DFT results

compound & symmetry & system & method & remark & result \\
\hline
CuAl2-type AgIn$_2$ & - & strontium-for-indium substitution, 1-in-16 replacement & DFT (r2SCAN) & - & avg. dopant–NN distance (15 neighbors) 3.561 Å; change in cell volume per atom 2.347 % \\
Mg$_6$La$_2$Si$_3$ & No. 157 & hafnium-for-lanthanum substitution, 1-in-12 replacement & DFT (r2SCAN) & doubtful: the cells may differ in a second way, such as a distortion that only some of them made, so their differences needn't come from the stated change & avg. dopant–NN distance (15 neighbors) 3.422 Å \\